Within one-shot HSE06 on r2SCAN+rVV10 orbitals and geometries, a free-standing (101) slab of tetragonal (P42/nmc) HfO2 with 6 cation layers (indexed on a 3.6 × 3.6 × 5.2 Å cell, bare, doped with 2 N for O and 1 O vacancy per 45 Å² cell, dopants in the outermost cation layer) (remark: not checked against measurements; the doped film is only metastable) is found to have a solution energy with NH3 consumed and H2O released of 2.347 eV per N.